Crystal  Case  Theory  Remark  Result
bare β-Si3N4(0001)  surface N atom (bonded to 2 Si, and to C of the adsorbate; 0.4 Å below the adsorbate-free surface's top heavy atom) beside intact adsorbed RuCp2, coverage 0.67 per nm²  PBEsol ΔSCF on r²SCAN+rVV10 geometries  its lab check passed, but had no case like this; the surface is metastable, as it has a lower form; partly dissociated, with a bond stretched by over 18%  core-level N 1s binding energy (from the vacuum level of the adsorbate-free surface, calibrated to one measured line) 403.29 eV; core-level N 1s binding-energy shift (relative to the substrate's own line) 0.48 eV
amorphous SiO2 with 4.1 OH groups/nm²  N atom (in C7H18NSi, which has no bond to the surface; bonded to H, 2 C and Si; donating an H bond to O) of reacted trimethyl(pyrrolidino)silane (turned into C7H18NSi (with H from the slab, with no bond to the surface)), adsorbed at a surface density of 0.69 × 10¹⁴ per cm²  PBEsol ΔSCF on r²SCAN+rVV10 geometries  its lab check passed, but had no case like this; one small patch, and a learned potential made the glass; the surface is metastable, as it has a lower form; other products may be lower  core-level N 1s binding energy (from the vacuum level of the adsorbate-free surface, calibrated to one measured line) 405.82 eV